{"compound": "4H-SiC", "system": "gallium-on-silicon substitution next to a sulfur-on-carbon substitution (Ga_Si–S_C), in its lowest form at each charge", "method": "DFT-HSE06", "remark": "its two charges lie on unlike sites or axes; not checked against measurements", "transition level above the valence band top at a hydrostatic volume change of -1.5% (+1/0) [eV]": 2.921, "transition level above the valence band top at a hydrostatic volume change of +1.5% (+1/0) [eV]": 2.883, "transition level above the valence band top at -2% biaxial strain in the (001) plane (+1/0) [eV]": 2.928, "transition level above the valence band top at +2% biaxial strain in the (001) plane (+1/0) [eV]": 2.657, "transition level above the valence band top at -1% strain under uniaxial stress along [100] in the most favourable orientation (+1/0) [eV]": 2.852, "transition level above the valence band top at +1% strain under uniaxial stress along [100] in the most favourable orientation (+1/0) [eV]": 2.842}